DFT results

Q: What does r2SCAN+U give for MoVLiCl6 (R3)?
A: The largest local moment is 2.51 μB, the magnetization is 0.36 T and the energy advantage of parallel spin alignment over the best alternative arrangement is 2 meV per magnetic atom.

As measured, FeMn2O4 (spinel) has a saturation moment per atom of 0.221 μB.
Q: What does r2SCAN+U give for FeMn2O4 (I4_1/amd)?
A: The largest local moment is 3.74 μB, the magnetization is 0.61 T, the abs(P(E_F)) is 100 % and the energy advantage of parallel spin alignment over the best alternative arrangement is -233 meV per magnetic atom.

Task: estimate the r2SCANh result for Pb2YF7 (P1).
Answer: ΔH_f -3.4 eV atom⁻¹

Task: estimate the DFT (PBE) result for Co2MnTaSb2 (I-42d).
Answer: largest local moment 3.64 μB, magnetization 0.45 T, abs(P(E_F)) 100 % and energy advantage of parallel spin alignment over the best alternative arrangement 66 meV per magnetic atom

Q: What does r2SCAN+rVV10 give for CrFeF6 (R-3)?
A: The average volume per atom is 12 A^3/atom.

Task: estimate the r2SCANh result for dolomite-type BaSnB2O6.
Answer: calculated bandgap energy 5.6 eV

Task: estimate the r2SCAN+rVV10 result for TaCsS3 (Pna2_1).
Answer: ΔH_f -1.4 eV atom⁻¹

Q: What does HSEsol give for ZrCs2Se3 (Cmcm)?
A: The ΔH_f is -1.6 eV atom⁻¹.

Q: What does hybrid DFT (HSE06) give for Pt3Pd4Na2S8 (Immm)?
A: The calculated bandgap energy is 1.2 eV.

Q: What does DFT (r2SCAN) give for Sn2Co4TaSc (P4/mmm)?
A: The average volume per atom is 15 A^3/atom.

Q: What does DFT (PBE) give for Mn3S16 (P1)?
A: The net magnetization is 0.0 μB/atom.

Task: estimate the DFT (PBE) result for NbEuN2 (R-3m).
Answer: net magnetization 0.0 μB/atom